compound	space group	method	remark	K0 [GPa]
SnZr4C2Se	P-6m2	SevenNet-l3i5 (machine-learned potential)	-	143
PtCoBa2N	P4/mmm	PET-OMat-S (machine-learned potential)	not the ground state	66